Computed values

- monoclinic Ga4AlBN4Bi2 in Cm: optB88-vdW ΔHf -0.10 eV atom⁻¹
- tetragonal LaTa2Ru3 in P4/mmm, neutral Ru_i defect, 24-atom cell: MS-PBEl density of states within about 0.4 eV of the Fermi energy 0.610 states/eV per atom
- LiCu2GaS4 in Fmm2: GGA-PBEsol cell volume per atom 18.2 Å^3/atom
- orthorhombic lanthanum sulfofluoride in Pnma, Se_S defect, 25% Se: GGA-PBEsol lattice parameter a 6.875 angstrom, b lattice parameter 4.186 angstrom, c 9.331 angstrom, average distance from the impurity site to the 11 nearest atoms 3.293 angstrom, relative change in volume per atom 2.325 %
- hexagonal diindium selenide in P6_3/mmc: GGA-PBEsol cell volume per atom 26.9 Å^3/atom
- monoclinic PtGeS2Se in C2/m, P_S defect (2-fold site), 12.5% P: rVV10 total spin magnetic moment of the cell 1 Bohr magnetons, highest spin moment of any atom 0.411 Bohr magnetons
- hexagonal Sc3ZnAl3Si2(10-10) surface in P-62m, 17.4 Å film: SG4 density of states within about 0.2 eV of the Fermi energy 0.480 states/eV per atom
- orthorhombic Ca2Ni(010) surface in Pnma, 5.9 Å film: HSE computed band gap 0.00 eV